{"compound": "Sc2TeS", "space_group": "P4/mmm", "method": "PET-OMAD-S (machine-learned potential)", "second-order elastic constant C44 [GPa]": 20.34, "νH": 0.297, "polycrystalline longitudinal sound velocity [km s⁻¹]": 5.340, "transverse acoustic velocity vT in polycrystalline form [km s⁻¹]": 2.868, "ΘD (elastic) [K]": 345.4}
{"compound": "Cu3Mg2SbO6", "space_group": "R-3c", "method": "MACE-MPA-0+D3(BJ) (machine-learned potential)", "second-order elastic constant C44 [GPa]": 20.40, "νH": 0.321, "polycrystalline longitudinal sound velocity [km s⁻¹]": 5.566, "transverse acoustic velocity vT in polycrystalline form [km s⁻¹]": 2.856, "ΘD (elastic) [K]": 416.0}